Simulation summary

reaction MoCp(NO)* → Mo(NO)* + (Cp)* on Mo(111)
functional: r2SCAN+rVV10//rev-vdW-DF2
remark: this method puts whole depositions too far uphill
reaction energy (each species adsorbed separately): 0.06 eV

dissociation step *SiH(CH3)3 → *SiH(CH3)2 + *CH3 on the (111) facet of Cu
functional: RPBE//rev-vdW-DF2
remark: not checked against measurements
reaction energy (each species adsorbed separately): 0.96 eV

Langmuir–Hinshelwood step H2* + Cl* → HCl* + H* on Cl-precovered (6.9 Cl per nm²) Ni/Si-terminated NiSi(111), in-plane cell area 1.16 nm²
functional: RPBE//rev-vdW-DF2
remark: not checked against measurements; the layer rearranges into a higher form than its reference, and a lower one may exist
reaction energy (each species adsorbed separately): 0.43 eV

dissociation of adsorbed AlH(CH3)I into adsorbed AlHI and CH3 on Al/Cu-terminated η2-CuAl(001) (axis setting b < c < a)
functional: optB88-vdW//rev-vdW-DF2
remark: this method puts whole depositions too far uphill
reaction energy (each species adsorbed separately): 0.11 eV

H-elimination step cyclo[CH2CH2CH2CH2CH2CH2]* → cyclo[CH2CH2CH2CH2CH2CH]* + H* on an Pt(111) slab
functional: rev-vdW-DF2
remark: not checked against measurements
reaction energy (each species adsorbed separately): -0.10 eV

reaction Si2H6* + Cl* → SiH3SiH2* + HCl* on Ru/Si-terminated CsCl-type RuSi(110) precovered with 7.2 Cl per nm², in-plane cell area 0.97 nm²
functional: r2SCAN+rVV10//rev-vdW-DF2
remark: not checked against measurements; the surface itself rearranges; the layer rearranges into a higher form than its reference, and a lower one may exist; an adsorbed state may be short-lived; an adsorbate has partly split
reaction energy (each species adsorbed separately): 0.51 eV

reaction Co(tmeda)Cl2* → Co(CH3N(CH2)CH2CH2N(CH3)CH3)Cl2* + H* on Si-terminated CoSi2(111), tmeda: tetramethylethylenediamine
functional: RPBE//rev-vdW-DF2
remark: this method puts whole depositions too far uphill
reaction energy (each species adsorbed separately): 0.35 eV

decomposition of CH2C* into CHC* and H* over the Mo/Si-terminated (110) facet of MoSi2 in its tetragonal phase
functional: r2SCAN+rVV10//rev-vdW-DF2
remark: not checked against measurements
reaction energy (each species adsorbed separately): 0.97 eV

(2×1)-reconstructed Ge(100) surface with each dimer atom capped by a single H, etch step (*Ge)2(*GeH)Ge• + Cl2(g) → (*Ge)2(*GeH)GeCl + Cl(g) (the dangling bond taking Cl from Cl2), simulation cell of 1.28 nm²
functional: RPBE//r2SCAN+rVV10
remark: not checked against measurements; other bonds change too; without the halogen atom's spin-orbit coupling
reaction energy (from the separated reactants to the separated products): -0.83 eV
reaction energy (from the separated reactants to the adsorbed products, before desorption): -2.20 eV

hydroxylated (001) surface of anatase TiO2, bearing 4.7 terminal OH groups per square nanometre, reaction O-H* + Sn(NMe2)4 → O-Sn(NMe2)3* + HNMe2 (first ligand exchange), A = 1.28 nm² per surface cell
functional: r2SCAN+rVV10
remark: not checked against measurements; other bonds change too
reaction energy (from the separated reactants to the separated products): -1.76 eV
reaction energy (from the separated reactants to the adsorbed products, before desorption): -2.27 eV
desorption energy of the gaseous product: 0.52 eV

Ti5Si3(0001), Si/Ti-terminated: cyclo[CH(SiCl)CHCHCHCH]* → cyclo[CH(Si)CHCHCHCH]* + Cl*
functional: RPBE//rev-vdW-DF2
remark: not checked against measurements; the program warned about an electronic state
reaction energy (each species adsorbed separately): -1.14 eV

hydroxylated monoclinic ZrO2(-111) with 2.3 terminal OH, 2.3 bridging OH and 2.3 H2O per nm², reaction O-H* + MgCp2 → O-Mg(C5H5)* + CpH (first ligand exchange), A = 1.33 nm² per surface cell
functional: r2SCAN+rVV10
remark: not checked against measurements
reaction energy (from the separated reactants to the separated products): -1.44 eV
reaction energy (from the separated reactants to the adsorbed products, before desorption): -1.67 eV
desorption energy of the gaseous product: 0.23 eV

reaction Ti(N(CH3)2)2Cl2* → Ti(N(CH3)2)Cl2* + N(CH3)2* on Si/Ti-terminated C54-TiSi2(131) (axes a < b < c)
functional: RPBE//rev-vdW-DF2
remark: this method puts whole depositions too far uphill
reaction energy (each species adsorbed separately): -1.30 eV

the reaction SiH3Cl* → SiH3* + Cl* on Si-terminated Mo3Si(110) precovered with 5.9 I per nm², 1.35 nm² cell
functional: RPBE//rev-vdW-DF2
remark: not checked against measurements; an adsorbed state may be short-lived
reaction energy (each species adsorbed separately): 1.97 eV

a-SiO2 with a free-OH surface coverage of 1.4 groups/nm², etch step (*O)3SiF + HF(g) + H2O(g) → (*O)2SiF2 + *OH + H2O(g) (HF breaking the Si-O back bond, with H2O as the proton's relay), Si site with initial bond lengths Si-F 1.58 Å and Si-O 1.63, 1.63, 1.65 Å, breaking the 1.65 Å bond, 1.45 nm² cell
functional: r2SCAN+rVV10
remark: not checked against measurements; one patch of a glass that a learned potential made; one site of one small amorphous model; other bonds change too; the surface is metastable, as it has a lower form
reaction energy (from the separated reactants to the separated products): -2.12 eV
reaction energy (from the separated reactants to the adsorbed products, before desorption): -2.65 eV
desorption energy of the gaseous product: 0.53 eV

bare bixbyite In2O3(111), etch step *OH + *OH → *O + H2O(g) (H2O forming from OH and a neighbouring OH; once the site has reacted with 2 HF), 1.78 nm² cell
functional: r2SCAN+rVV10
remark: not checked against measurements; the initial surface may have a lower form; the product is barely a minimum
reaction energy (to the adsorbed products, before desorption): 1.50 eV